Calculated properties

(110) Al$_{4}$CuIr$_{3}$ surface [No. 123], 10.5 Å thick | r²SCAN (remark: doubtful) | DOS within ~0.2 eV of E$_{F}$ 0.349 states/eV per atom
CrRh5 [P-62m] | HSE12s | DOS within ~0.2 eV of E$_{F}$ 0.894 states/eV per atom